short-circuited Mo(110)/Pca2_1-Hf0.5Zr0.5O2(001)/Mo(110) heterostructure, 8 cation planes thick, ordered alloy, bcc Mo strained to fit the film, abrupt single-domain model, polarization counted from cubic fluorite, with W in place of all the outermost cations and 1 O added for each outermost cation at its top interface, polarized toward the top interface | TASK on r2SCAN+rVV10 geometries (remark: the same calculation in HSE06 missed its lab check) | φ_Bn at the interface where P points from the electrode into the film 1.99 eV | n-type SBH (polarization into the interface) 1.83 eV | hole injection barrier at the electrode from which the polarization points away 3.36 eV | depth of the valence-band maximum below the electrode Fermi level (P toward the interface) 3.51 eV
stepped Mo(110) with a single Mo adatom and a close-packed step having Ag at every second edge position | RPBE (remark: the same calculation in r2SCAN+rVV10 missed its lab check on barriers; the adatom is metastable, as it's lower once it enters or rearranges the surface; the added element's arrangement is assumed) | E_d on the upper terrace (hop mechanism) 0.635 eV | hop barrier for an adatom attached at the step's foot, moving along the step 0.796 eV | E_hop for descent over the step (from the upper edge) 1.934 eV | excess energy of the hop-down transition state over the terrace-hop transition state 1.814 eV | step-descent barrier by exchange, from the upper step edge 0.474 eV | Ehrlich–Schwöbel barrier via atomic exchange (saddle-point energy at the step minus that on the terrace) 0.354 eV
atomic H on Cp-precovered Ru(0001) (2.5 Cp/nm²), A = 1.59 nm² | RPBE//rev-vdW-DF2 (remark: the same calculation in rev-vdW-DF2 missed its lab check on clean surfaces; the clean surface's cell may differ in width) | adsorption energy difference from the bare surface (positive if weaker) -0.06 eV
gas-phase dissociation ZnPh → Zn + Ph | PBE0-D3(BJ)//ωB97X-D3(BJ) (remark: not checked against measurements) | bond strength (BDE, 0 K) 1.06 eV
gaseous Zn(SiCl3)Cl⁺, doublet, cation of: chloro(trichlorosilyl)zinc | ωB97X-D3(BJ) | Zn–Si separation 2.566 Å | centre-to-ligand Zn–Cl distance 2.064 Å | angle subtended at Zn by Cl and Si 179 deg
polar orthorhombic (Pca21) Hf0.5Zr0.5O2 with Sr on 3.12% of the cation sites and compensating vacancies on 1.56% of the O sites, stress-free, one quasi-random Zr16Hf15SrO63 cell, single domain, axis 1 the long one and 3 along the polarization as counted from fluorite | LDA (remark: not checked against measurements) | d33 piezoelectric coefficient -3.1 pm/V | d31 piezoelectric coefficient -0.4 pm/V | d32 piezoelectric coefficient -3.0 pm/V | d15 piezoelectric coefficient -1.7 pm/V | d24 piezoelectric coefficient 7.7 pm/V | effective piezoelectric coefficient d33,f of a clamped film along c -4.33 pm/V
amorphous InGaZnO4 with 6.9 OH per nm², reaction HfCl4 → HfCl3* + Cl* at a full inhibitor layer of (dimethylamino)trimethylsilane (bound by SiMe3(NMe2) + H* → SiC3H9* + C2H7N; 3.4 per nm²), 1.16 nm² cell | optB88-vdW//r2SCAN+rVV10 (remark: not checked against measurements; from a constrained structure, not a true saddle; one patch of a glass that a learned potential made; the slab has a lower form) | E_TS relative to the separated reactants 1.01 eV | activation energy from the adsorbed state 1.50 eV | increase in TS energy caused by the inhibitor, relative to the uninhibited surface, each at its best site 2.70 eV
bare a-Al2O3, reaction AlCl3* + NH3(g) → AlCl3(NH3)* at a top Al atom (originally bonded to 3 O), cell area 1.11 nm² | RPBE//r2SCAN+rVV10 (remark: not checked against measurements; a state may be metastable; one patch of a glass that a learned potential made) | ΔE of ligand uptake -0.89 eV
bare Co(0001) surface, MoO2Cl2 adsorbed on a full inhibitor layer of acetic acid (bound by AcOH → C2H3O2* + ½ H2; 6.8 per nm²), supercell area 1.47 nm², p_gas = 10 Pa | transition-state theory on rev-vdW-DF2//r2SCAN+rVV10 (remark: not checked against measurements; the adsorbed precursor is ionized, so this holds only at about one per cell; with estimated vibrations) | log₁₀ of the equilibrium fractional surface coverage of the undissociated molecule at 400 °C, reactions excluded -8.9
near-interface O vacancy with incorporated H in the HfO2/Si(001) stack, 0.3 Å into the amorphous HfO2 from interface 1, the upper (001) face of Si against HfO2 | HISS (remark: one site in one model; the passivant doesn't stay bonded at the defect; its depth differs with its charge; the same calculation in HSE06 missed its lab check) | defect level (+1/-1) above E_V of silicon 1.40 eV
amorphous MoO3 with 4.1 OH per nm² (a model of molybdenum's native oxide), reaction O-H* + SiMe3(NMe2) → O-SiMe3* + HNMe2 (SiMe3(NMe2) = (dimethylamino)trimethylsilane), 1.46 nm² cell | optB88-vdW//r2SCAN+rVV10 (remark: not checked against measurements; one patch of a glass that a learned potential made) | reaction energy between isolated reactants and isolated products -1.09 eV
wurtzite aluminum nitride in P6_3mc, No. 186, H_i, spin-polarized, total moment 1 μB at charge state 0 and 0 μB at charge state -1 | HSE06 (remark: one charge is never the lowest (negative U); such values missed their lab check) | photoluminescence linewidth at 0 K for recombination of a conduction-band electron with the defect in charge state 0 0.76 eV | free-to-bound emission linewidth at 0 K (hole capture in charge state -1) 0.63 eV
monoclinic hafnium dioxide, C_O, charge +4, on the O site with 3 Hf at 2.04 to 2.14 Å, atom: Hf with 6 O at 2.07 to 2.22 Å and 1 C at 2.38 Å, 2.2 Å from the defect | HSE06 ΔSCF on r2SCAN geometries (remark: such values missed their lab check, which had only other elements; the frozen core may make Hf's shifts 10 to 20% too large) | binding-energy shift of the Hf 4f photoemission peak from its position in the defect-free material 0.69 eV
the gas-phase silylation MoH2Cp2 + SiH4 → MoH(SiH3)Cp2 + H2 | ωB97M-V//ωB97X-D3(BJ) (remark: not checked against measurements) | ΔH_rxn at 298 K -26.5 kJ/mol | molar Gibbs energy change on reaction at 100 °C and a pressure of 1 bar -16.4 kJ/mol | molar Gibbs energy change on reaction at 200 °C and a pressure of 1 bar -14.0 kJ/mol | molar Gibbs energy change on reaction at 300 °C and a pressure of 1 bar -11.9 kJ/mol | molar Gibbs energy change on reaction at 400 °C and a pressure of 1 bar -10.1 kJ/mol
Hf0.5Zr0.5O2 (Pca2₁) doped with Ce at 12.5% of the cation sublattice, one Hf14Zr14Ce4O64 quasi-random supercell as a single-domain (111) film, equibiaxial strain of 0%, Voigt axes set with 1 on the long axis and 3 on the polarization vector counted from the fluorite structure | LDA (remark: not checked against measurements) | second-order elastic constant C44 84 GPa | second-order elastic constant C55 84 GPa | second-order elastic constant C66 119 GPa
gas-phase reaction Al(NEtMe)3 + H2O → Al(NEtMe)2(OH) + HNEtMe | PBE0-D3(BJ) (remark: not checked against measurements) | enthalpy of reaction at 298 K -50.9 kJ/mol | ΔS_rxn at 298 K and 1 bar 39 J/(mol K)